{"formula": "AgCoO2", "sg": "P4/mmm", "case": "at 16 GPa", "xc": "DFT (PBE)", "remark": "not the ground state", "cell length a [Å]": 3.049, "c-axis lattice parameter [Å]": 4.470, "mass density [g/cm³]": 7.944, "average nearest-neighbor distance [Å]": 2.156, "distance from silver to the closest atom in its first coordination shell [Å]": 2.156, "maximum first-shell bond length around silver [Å]": 2.235}